Formula & Symmetry & System & Method & Remark & Result \\
\hline
Cr3C2 & Cmcm & N substituting for C (6-fold site), 1 in 12 & optB88-vdW & - & density of states within about 0.4 eV of the Fermi level 0.784 states/eV per atom \\
rhombohedral Al2PbBr6 & No. 146 & - & optPBE-vdW & doubtful & mean electron effective mass 2.14 electron masses \\